We ran r²SCAN+rVV10 on a 6-atom W cluster on single-layer hexagonal BN (most favorable stacked or standing-up configuration) and found that its minimum W-W interatomic distance in the cluster is 2.30 angstrom, its d_min(N_surf) is 2.34 angstrom, its cluster net charge from Bader analysis is 0.65 e, its μ_spin(cluster), Hirshfeld is 0.0 Bohr magnetons and its E_adh, frozen free-cluster reference (positive = bound) is 2.22 eV.
When the reaction O-H* + Ru(tmm)(CO)3 → O-Ru(CO)3(tmm·H)* (Ru(tmm)(CO)3 = tricarbonyl(trimethylenemethane)ruthenium) at a full inhibitor layer of (dimethylamino)trimethylsilane (bound by SiMe3(NMe2) + H* → SiC3H9* + C2H7N; 2.5 per nm²), less one molecule per cell, on amorphous Si2N2O functionalized with NH2 at 1.7/nm², OH at 3.4/nm² and NH at 3.4/nm² (lateral cell area: 1.18 nm²) is calculated with r²SCAN+rVV10 (remark: one patch of a glass that a learned potential made; the slab has a lower form), the r‡(H–C) for the reacting atoms is 1.27 angstrom, the r‡(Ru–O) for the reacting atoms is 2.87 angstrom, the r‡(O–H) for the reacting atoms is 1.46 angstrom and the r‡(Ru–C) for the reacting atoms is 2.47 angstrom.
When the reaction Mo(NH3)(Cp)* → Mo(Cp)* + NH3* on Mo/N-terminated β-Mo2N(001) is calculated with harmonic transition-state theory on RPBE//rev-vdW-DF2 (remark: the program warned about an electronic state), the log10 of the reverse rate constant in s⁻¹ at 300 °C, per site at unit coverages is 3.0.
We ran r²SCAN+rVV10 on Ba-doped Pbcn HfO2 (3.12 cat.% Ba) with compensating O vacancies on 1.56% of O sites (σ = 0, single SQS configuration, Hf31BaO63) and found that its effective coordination of Ba atoms is 6.1, its mean bond length of barium atoms is 2.582 angstrom, its effective coordination of Hf atoms is 5.7, its mean bond length of hafnium atoms is 2.078 angstrom, its effective coordination of O atoms is 2.8 and its mean bond length of oxygen atoms is 2.079 angstrom.
When a C atom occupying an O lattice site (C(O)) in baddeleyite (zirconium dioxide) (charge -2, at a 4-fold site of O, C1 symmetry, local vibrational mode: the only one) is calculated with HSE06 at r²SCAN's lattice (remark: its lab check passed, but had no case like this; may lie within the host's longitudinal optical band), the harmonic wavenumber ν̃ is 829 cm⁻¹.
When the transition state of the gas-phase reaction MoO2Br2 + SiF(OH)(OSiH3)2 → MoO(OSiF(OSiH3)2)(OH)Br2 (singlet path; second reactant: a molecular model of a silanol beside a fluoride; surface modeled: silica) is calculated with ωB97X-D3(BJ), the abs(ν_imag) is 1394 cm⁻¹ and the sum of Hirshfeld charges on the atoms of the first reactant is 0.13 e.
When Ag interstitial migration in monoclinic hafnia (path: the lowest for long-range travel, charge +1) is calculated with r2SCAN (remark: not checked against measurements), the barrier height for migration is 2.61 eV.
When the gas-phase dissociation InMe2Cl → InMeCl + CH3 is calculated with ωB97M-V//ωB97X-D3(BJ) (remark: not checked against measurements), the BDE(0 K) is 2.70 eV.
When interstitial Co in MgO in Fm-3m (with the pure elements as reservoirs) is calculated with r²SCAN with HSE06 band edges (remark: a lower state may be missing; not checked against measurements), the defect formation energy with EF halfway between the VBM and CBM is 7.74 eV and the most stable charge state with the Fermi level at midgap is 1 e.
When a Ga atom (bonded to 5 O and 1 H; to 5 O without the defect; 1.86 Å from the defect) at interstitial H (charge -1; as H on metal; nearest metals Zn at 1.7 Å, Ga at 1.9 Å, In at 3.0 Å, In at 3.3 Å and Zn at 3.4 Å) in a-InGaZnO4 is calculated with r2SCAN (remark: not checked against measurements; a learned potential made the glass; usually not the lowest form at this charge; without the cell's charged background, about 0.2 eV higher per unit of positive charge; with the core hole its sign may differ), the ΔEB(Ga 1s, initial state) with respect to the pristine-film Ga average is 0.16 eV and the change in the atom's initial-state Ga 1s binding energy on introducing the defect is -0.16 eV.
We ran B2GP-PLYP-D3(BJ)//ωB97X-D3(BJ) on the gas-phase dissociative electron attachment e⁻ + BuPO3H2 → nBu + PO(OH)2⁻ (parent molecule: butylphosphonic acid) (remark: not checked against measurements) and found that its Eth (thermochemical, 0 K) is 1.52 eV.
When the reaction O-[C3H9Si]* + MoCl5 → O-MoCl4* + [C3H9Si]Cl at a full inhibitor layer of (dimethylamino)trimethylsilane (bound by SiMe3(NMe2) + H* → SiC3H9* + C2H7N; 2.0 per nm²), less one molecule per cell, on β-Si3N4(0001) with 6.0 OH and 6.0 NH per nm² (1.50 nm² cell, gas at 10 Pa) is calculated with transition-state theory on HSE06-D3(BJ)//r²SCAN+rVV10 (remark: not checked against measurements; an unconfirmed saddle; its electronic state is in doubt; the slab has a lower form; with estimated vibrations), the lg(k/s⁻¹) for the reaction starting from the adsorbed state, 400 °C is -14.6.
When the reaction Ni(iPr-amd)2* → Ni(CH3CH(CH3)NC(CH2)NCH(CH3)CH3)(iPr-amd)* + H* on Ni/Si-terminated NiSi(111) precovered with 2.6 Si per nm² (1.54 nm² cell, iPr-amd: N,N'-diisopropylacetamidinate) is calculated with harmonic transition-state theory on r²SCAN+rVV10//rev-vdW-DF2 (remark: the same calculation in rev-vdW-DF2 missed its lab check on clean surfaces' barriers; the surface itself rearranges; the layer rearranges into a higher form than its reference, and a lower one may exist; may be too fast, as any rise to the separated fragments isn't counted), the log10 of the rate constant of the forward reaction in s⁻¹ at 200 °C is -12.6, the log10 of the rate constant of the forward reaction in s⁻¹ at 300 °C is -8.2 and the log10 of the rate constant of the forward reaction in s⁻¹ at 400 °C is -5.1.
When H loss from cyclo[C(CHC)CHCCHCHCH]* to the surface, giving cyclo[C(CHC)CCCHCHCH]* + H*, on Ru(10-11) is calculated with RPBE//rev-vdW-DF2 (remark: not checked against measurements), the reaction energy E_rxn, non-interacting separate adsorbates is -0.17 eV.
When the aqueous oxidation of the Si-Si bond of Si(OSiH3)3-SiH3 (a cluster model of silicon under its native oxide) by HO2⁻ (stepwise oxidative pathway, 1 M etchant, 3 added explicit waters) is calculated with B3LYP-D4/C-PCM (remark: this method missed its lab check; rough, as its top isn't a saddle), the Gibbs free energy increase at 25 °C between the two points that define the ωB97M-V barrier is 35.3 kJ/mol.
We ran r²SCAN+rVV10 on the etch step *IrF + *F → IrF2(g) (the Ir is an adatom, and takes F from the terrace) on Ir(111) with its terrace covered by 3.9 F per nm² (lateral cell area of 1.02 nm²) (remark: not checked against measurements) and found that its ΔE_rxn with the product adsorbed in its lowest-energy form found is 0.52 eV.
We ran ωB97M(2)//PBE0-D3(BJ) on the gas-phase reaction ZnEt2 → ZnHEt + C2H4 (remark: not checked against measurements) and found that its one-step enthalpy of the transition state relative to the reactants at 298 K is 190.3 kJ/mol.
We ran scalar-relativistic MP2 on a single gas-phase pair of neutral Mn and Mo atoms (most stable electronic state found within the spin-unrestricted approach) (remark: unlike r2SCAN's) and found that its net number of unpaired spins at a separation of 0.5 Å is 3.
We ran PBE0-D3(BJ) on the gas-phase reaction Ta(SiCl3)Cl4 → TaCl4 + SiCl3 (remark: not checked against measurements) and found that its BDE_298 is 184.8 kJ/mol and its ΔS_rxn at 298 K and 1 bar is 186 J/(mol K).
When substitutional Mg on the Rh sublattice at an anti-phase boundary on (110) in cubic rhodium aluminide (RhAl) in Pm-3m, cubic (fault vector 1/2[1-11], slid laterally off the ideal configuration) is calculated with r2SCAN (remark: not checked against measurements), the E_seg at the site nearest the fault plane, negative for binding is -1.201 eV.
We ran CCSD(T)//ωB97X-D3(BJ) on the gas-phase dissociation SiCpMe2 → SiMe2 + Cp (remark: not checked against measurements) and found that its BDE(0 K) is 2.02 eV.
When the band of the Ge-H stretch of GeH3 bonded to Si (one mode per cell) at the reacting site after the step GeH4(g) → GeH3* + H* (at the two atoms of one dimer (bare Si and bare Si)) on clean Si0.5Ge0.5(001)-2×1 (lateral cell size 2.5 nm²) is calculated with PBEsol (remark: not checked against measurements; the product may have lower forms; rough, from few k-points), the IR intensity per cell summed over both in-plane directions is 82 km/mol.
We ran CCSD(T)//ωB97X-D3(BJ) on the gas-phase dissociative electron attachment e⁻ + BH2(tBu) → BH(tBu) + H⁻ (remark: not checked against measurements) and found that its Eth (thermochemical, 0 K) is 3.73 eV.
When an O atom (bonded to 1 In and 2 Ga at 1.81 to 2.14 Å) in a-InGaO (In:Ga = 1:1) (undefected host, quenched structure no. 1) is calculated with HSE06 on r²SCAN geometries (remark: such values missed their lab check; a learned potential made the glass), the C_Q(¹⁷O) is 4.50 MHz.
We ran LAK on r²SCAN geometries on an In atom (neighbours O at 2.06, 2.12, 2.14 and 2.38 Å; nearest metal Zn at 2.93 Å; 1.84 Å from the defect) with the most spin in its sphere at an O vacancy (charge +1; the missing O was bonded to 3 In; nearest metals In at 1.8 Å, In at 2.3 Å, In at 3.4 Å, In at 3.6 Å and In at 3.7 Å) in amorphous In-Zn oxide (In:Zn = 2:1) (remark: not checked against measurements; a learned potential made the glass; it may ionize in a larger cell; the isotropic part lacks core polarization; this form is never the stable one in HSE06) and found that its ¹¹⁵In isotropic hyperfine coupling constant is 3679 MHz, its smallest-magnitude principal value of the ¹¹⁵In hyperfine tensor is 3593 MHz, its ¹¹⁵In HFCC (intermediate-magnitude principal component) is 3602 MHz and its ¹¹⁵In hyperfine interaction along the principal axis of strongest coupling is 3841 MHz.
When the reaction O-[C3H9Si]* + MoO2Cl2 → O-MoOCl2(O[C3H9Si])* at a full inhibitor layer of (dimethylamino)trimethylsilane (bound by SiMe3(NMe2) + H* → SiC3H9* + C2H7N; 2.8 per nm²) on non-crystalline SiO2 with 4.1 surface OH groups per square nanometer (lateral cell area: 1.45 nm²) is calculated with rev-vdW-DF2//r²SCAN+rVV10 (remark: not checked against measurements; an unconfirmed saddle; one patch of a glass that a learned potential made; the slab has a lower form), the apparent activation energy relative to the separated reactants is 1.13 eV and the activation barrier relative to the adsorbed state is 1.50 eV.
When the gas-phase dissociative ionization e⁻ + PtHMe3 → PtMe3 + H⁺ + 2 e⁻ is calculated with r²SCAN-D4//ωB97X-D3(BJ) (remark: not checked against measurements), the Eth (thermochemical, 0 K) is 15.90 eV.
When gaseous GeMe3(StBu) (name: (tert-butanethiolato)trimethylgermane) is calculated with ωB97X-D3(BJ), the Ge–C distance (center to ligand) is 1.951 angstrom, the d(Ge–S) is 2.222 angstrom, the minimum C-Ge-C angle is 109 deg, the widest C–Ge–C angle is 110 deg, the smallest angle between Ge–C and Ge–S bonds at the same Ge atom is 102 deg and the widest C–Ge–S angle is 114 deg.
We ran rev-vdW-DF2 on SiH2Br on the Si/Ti-terminated C54 TiSi2(131) surface (a < b < c setting) and found that its minimum bond length from adsorbed-species silicon to surface titanium is 2.56 angstrom, its d_min(Si_ads-Si_surf) is 2.90 angstrom, its minimum bond length from adsorbed-species hydrogen to surface titanium is 1.95 angstrom, its minimum bond length from adsorbed-species bromine to surface titanium is 2.65 angstrom, its d_max(Si-H) within the adsorbate is 1.60 angstrom and its d(Si–Br) in the adsorbate is 2.58 angstrom.
We ran PBE0-D3(BJ)//ωB97X-D3(BJ) on the gas-phase dissociative ionization e⁻ + SiBr(NMe2) → SiBr + NMe2⁺ + 2 e⁻ (remark: not checked against measurements; a ground state's spin is unsure; the ion is taken intact, though it has a lower isomer) and found that its Eth (thermochemical, 0 K) is 12.53 eV.
When an O atom (bonded to 3 Ga; 3.16 Å from the defect) at an O vacancy (charge +2; the missing O was bonded to 3 Ga and 1 Zn; nearest metals Ga at 2.1 Å, Ga at 2.3 Å, Ga at 2.8 Å, Zn at 2.9 Å and Ga at 3.1 Å) in a-GaZnO (Ga:Zn = 5:1) is calculated with HSE06 on r²SCAN geometries (remark: such values missed their lab check; a learned potential made the glass; includes a lasting rearrangement of the glass), the C_Q(¹⁷O) is 5.49 MHz.
We ran r²SCAN on HSE06 geometries on F on C's site next to N on C's site in 4H-SiC in P63mc (4H polytype, charge +1, spin 1/2, on the hexagonal site of C and the quasi-cubic site of C, about C1 symmetry, nucleus: F with 1 Si at 1.61 Å, part of the defect, 2.24 Å from the atom with the most spin) (remark: this charge is never the stable one; in a test radical the isotropic part was over 25% off the all-electron value) and found that its ¹⁹F isotropic hfc constant is 270 MHz and its anisotropic hf coupling A_aniso of ¹⁹F (A∥ = A_iso + 2A_aniso) is 45.4 MHz.